First-principles data

We ran Boltzmann equation in PET-MAD, on a structure that the potential relaxed and DFT didn't, with Sn's mass set to 178.5 on HfSnO$_4$ in Cmmm, #65 (temperature: 300, mass of: Sn, mass: 178.5) and found that its κ$_C$/(κ$_P$ + κ$_C$) at T = 300 K (MLIP-based phonon BTE, mass substitution on one element) is 0.68 %, its Γ$_{4ph}$/Γ$_{total}$ of heat-carrying modes (300 K, MLIP-based BTE, modified mass for one element) is 3.9 %, its phonon MFP at 50% κ$_L$ accumulation at 300 K from the MLIP-based BTE with the atomic mass of one element modified is 69.1 nm, its lattice thermal conductivity along the a axis at 300 K from the Boltzmann transport equation using a machine learning interatomic potential, with the mass of one element altered is 27.71 W/(m·K), its κ$_{ph}$,b (300 K, BTE with an ML potential, modified mass for one atomic species) is 28.80 W/(m·K) and its phonon thermal conductivity in the c direction at 300 K from the Boltzmann transport equation using a machine-learned interatomic potential, with one element's mass altered is 44.26 W/(m·K).

We ran Boltzmann equation in PET-MAD, on a structure that the potential relaxed and DFT didn't, with Si's mass set to 216 on Be$_6$SiS$_8$ in P$\bar{4}$2m, #111 (temperature: 300, mass of: Si, mass: 216.0) and found that its κ$_C$/(κ$_P$ + κ$_C$) at T = 300 K (MLIP-based phonon BTE, mass substitution on one element) is 0.58 %, its Γ$_{4ph}$/Γ$_{total}$ of heat-carrying modes (300 K, MLIP-based BTE, modified mass for one element) is 3.0 %, its phonon MFP at 50% κ$_L$ accumulation at 300 K from the MLIP-based BTE with the atomic mass of one element modified is 245.9 nm, its lattice thermal conductivity along the a axis at 300 K from the Boltzmann transport equation using a machine learning interatomic potential, with the mass of one element altered is 31.09 W/(m·K), its κ$_{ph}$,b (300 K, BTE with an ML potential, modified mass for one atomic species) is 31.09 W/(m·K) and its phonon thermal conductivity in the c direction at 300 K from the Boltzmann transport equation using a machine-learned interatomic potential, with one element's mass altered is 20.77 W/(m·K).

We ran Boltzmann equation in PET-OMat, on a structure that the potential relaxed and DFT didn't, with V's mass set to 200 on Ca$_3$VO$_4$ in Pm$\bar{3}$m, #221 (temperature: 300, mass of: V, mass: 200.0) and found that its κ$_C$/(κ$_P$ + κ$_C$) at T = 300 K (MLIP-based phonon BTE, mass substitution on one element) is 5.80 %, its Γ$_{4ph}$/Γ$_{total}$ of heat-carrying modes (300 K, MLIP-based BTE, modified mass for one element) is 39.0 %, its phonon MFP at 50% κ$_L$ accumulation at 300 K from the MLIP-based BTE with the atomic mass of one element modified is 46.5 nm, its lattice thermal conductivity along the a axis at 300 K from the Boltzmann transport equation using a machine learning interatomic potential, with the mass of one element altered is 5.86 W/(m·K), its κ$_{ph}$,b (300 K, BTE with an ML potential, modified mass for one atomic species) is 5.86 W/(m·K) and its phonon thermal conductivity in the c direction at 300 K from the Boltzmann transport equation using a machine-learned interatomic potential, with one element's mass altered is 5.86 W/(m·K).

We ran Boltzmann equation in PET-MAD, on a structure that the potential relaxed and DFT didn't, with Zn's mass set to 27 on ZnAl$_4$As$_4$Se in R3m, #160 (temperature: 300, mass of: Zn, mass: 27.0) and found that its κ$_C$/(κ$_P$ + κ$_C$) at T = 300 K (MLIP-based phonon BTE, mass substitution on one element) is 0.44 %, its Γ$_{4ph}$/Γ$_{total}$ of heat-carrying modes (300 K, MLIP-based BTE, modified mass for one element) is 14.2 %, its phonon MFP at 50% κ$_L$ accumulation at 300 K from the MLIP-based BTE with the atomic mass of one element modified is 290.1 nm, its lattice thermal conductivity along the a axis at 300 K from the Boltzmann transport equation using a machine learning interatomic potential, with the mass of one element altered is 43.31 W/(m·K), its κ$_{ph}$,b (300 K, BTE with an ML potential, modified mass for one atomic species) is 43.31 W/(m·K) and its phonon thermal conductivity in the c direction at 300 K from the Boltzmann transport equation using a machine-learned interatomic potential, with one element's mass altered is 33.56 W/(m·K).